DFT results

crystal & space group & case & functional & remark & magnetic moment [μB/atom] & experiment \\
\hline
Cr4MgGa & P4/nmm & - & LDA+SOC & not the ground state & 0.00 & - \\
TiTe$_3$ & P4/mmm & - & revTPSS & - & 0.52 & - \\
UFe2P2 & P4/nmm & +1.5% biaxial strain in the (001) plane & r2SCAN meta-GGA & doubtful & 0.09 & - \\
Pd6NiBi & P4/mmm & - & DFT-LDA & - & 0.15 & - \\
Mn$_4$Pt$_5$Ni & P4/mmm & at 1.5 gigapascals & r2SCAN meta-GGA & - & 1.92 & - \\
TiFe$_2$Ge & Fm$\bar{3}$m & same cell size and shape as HfFe$_2$Ge & r2SCAN meta-GGA & doubtful: the run may have ended in a false, metastable or unconverged electronic or spin state & 0.79 & - \\
CrRh$_{12}$Zn$_3$ & P4/mmm & - & DFT (PBEsol) & - & 0.05 & - \\
D019 WCo3 & P63/mmc & +1.2% biaxial strain in the (0001) plane & r2SCAN meta-GGA & - & 0.43 & - \\
RhCo6Pt & P-6m2 & - & r2SCAN+rVV10 & - & 1.56 & - \\
InNiGaF$_6$ & P312 & - & HSE06 hybrid DFT & - & 0.22 & - \\
Y$_2$CoPt & P4/mmm & same cell size and shape as Y$_2$CoNi & HSE06 hybrid DFT & - & 0.17 & - \\
AuNi2VS4 & P-42m & on the lattice of AgNi2VS4 & r2SCAN meta-GGA & - & 0.25 & - \\
Sc$_2$V$_2$O$_7$ & C2/m & FM state & SCAN & - & 0.18 & - \\
ScTi4Ga5 & P4/mmm & - & MS0 & - & 0.05 & - \\
Zr$_3$Ti$_2$VCu$_2$ & C2 & - & HSE06 hybrid DFT & - & 0.16 & - \\
FeRh$_4$AuGa$_2$ & P4/mmm & (001)-plane biaxial strain: -1.5% & DFT-LDA & - & 0.47 & - \\
NpSi$_3$ & P4/mmm & - & BEEF-vdW & - & 0.00 & - \\
Mg$_2$NiO$_3$ & Immm & - & DFT-LDA & - & 0.00 & - \\
LiCaFeO3 & C2 & - & HSE06 hybrid DFT & - & 0.00 & - \\
WMn2InB4 & Pmmm & - & BLYP & - & 0.32 & - \\
L12 FePd$_3$ & Pm$\bar{3}$m & - & HSE06 hybrid DFT & - & 1.16 & saturation moment per atom = 0.975 μB (Cu3Au type (L1_2)) \\
MnNi$_7$ & P$\bar{6}$m2 & - & BEEF-vdW & - & 0.94 & - \\
NbMn$_2$S$_6$ & C2/m & - & DFT-LDA & - & 0.57 & - \\
KLiMnO2 & C2/m & spins ferromagnetic & LDA+U & - & 1.00 & - \\